Simulation summary

BeGaAsTe (space group R3m) / G₀W₀@r2SCAN (with r2SCAN's spin-orbit coupling added) / calculated lowest direct energy gap at the G0W0 level including spin–orbit interaction: 1.80 eV / calculated ΔEg (direct minus fundamental, SOC-corrected G0W0): 0.00 eV